Computed values

orthorhombic RuTb2B6 [No. 55] was studied in DFT (r2SCAN), where its formation energy per atom equals -0.73 eV per atom.

tetragonal Ag8Cr [No. 139] was studied in DFT (r2SCAN), where its plasma frequency equals 6.11 eV, its root mean square (RMS) electron velocity on the Fermi surface equals 9.73 ×10⁵ m/s, its bulk resistivity × electron mean free path equals 13.6 ×10⁻¹⁶ Ω m², its minimum unscreened plasma frequency equals 6.02 eV, its ω_p,max equals 6.29 eV and its electrical resistivity times electron mean free path (ρ·λ) for transport along the best axis equals 13.1 ×10⁻¹⁶ Ω m².

orthorhombic ThAgTlSe3 [No. 63] was studied in r2SCAN+rVV10, where its electric field gradient V_zz at Tl equals 3.84 ×10²¹ V/m², its η_Q(Tl) equals 0.32, its electric field gradient V_zz at Ag equals -3.90 ×10²¹ V/m², its η_Q(Ag) equals 0.09, its electric field gradient V_zz at Th equals 13.5 ×10²¹ V/m² and its η_Q(Th) equals 0.87.

orthorhombic Pt2LaGe [No. 62] was studied in DFT (r2SCAN), where its average partial charge on lanthanum by Bader partitioning equals 1.64 e, its average partial charge on platinum by Bader partitioning equals -0.94 e and its average partial charge on germanium by Bader partitioning equals 0.23 e.

Within r2SCAN+U, monoclinic SrNiP2O8 [No. 12] is found to have an average partial charge on strontium by Bader partitioning of 1.73 e, an average partial charge on nickel by Bader partitioning of 1.69 e, an average partial charge on phosphorus by Bader partitioning of 3.86 e and an average partial charge on oxygen by Bader partitioning of -1.39 e.

MgAlB14 [Imma] was studied in DFT (r2SCAN), where its reflectivity at 450 nm equals 28 %, its reflectivity at 550 nm equals 22 %, its reflectivity at 633 nm equals 21 % and its reflectivity at 650 nm equals 21 %.

orthorhombic RhCa2NaO4 [No. 65] was studied in r2SCAN shifted to the HSE06 gap, where its refractive index along the a axis at 589 nm equals 2.05, its b-axis refractive index at 589 nm equals 2.11 and its RI at 589 nm (along c) equals 2.24.

TiMoC2 [R-3m] was studied in DFT (r2SCAN), where its N(E_F) equals 0.31 per eV per atom.

triclinic C10H10F2S2 [No. 2] was studied in r2SCAN+rVV10, where its minimum carbon–hydrogen bond distance d_min equals 1.08 Å, its minimum carbon–fluorine bond distance d_min equals 1.34 Å, its shortest C–C distance equals 1.38 Å and its minimum carbon–sulfur bond distance d_min equals 1.81 Å.

Within DFT (r2SCAN), tetragonal Sc8BiS4 [No. 87] is found to have a Fermi-level density of states g(E_F) in the presence of SOC of 0.50 per eV per atom.

Within DFT (r2SCAN), Pt3Bi2S2 [I213] is found to have an interband contribution to ε_2 at 3 eV of 12 and an interband contribution to ε_2 at 5 eV of 6.7.

monoclinic Np2BaF8 [No. 12] was studied in DFT (r2SCAN), where its magnetization M equals 0.00 μ_B/atom.